Calculated properties

A-type Sm$_2$O$_3$, at 300 K by r²SCAN → lattice thermal conductivity (k$_L$) 5.7 W/m·K, isotope-pure lattice thermal conductivity (LTC) 5.7 W/m·K, phonon thermal conductivity κ$_{ph}$ in grains of size 100 nm 4.2 W/m·K, lattice thermal diffusivity 2.4 mm²/s, C$_V$ per unit volume 2.34 MJ/(m³ K), specific-heat-weighted anharmonic phonon linewidth in percent of frequency 2.9; vs observed: Sm2O3 (cubic, Mn2O3 type, Ia-3): thermal conductivity 2.07 W/(m K)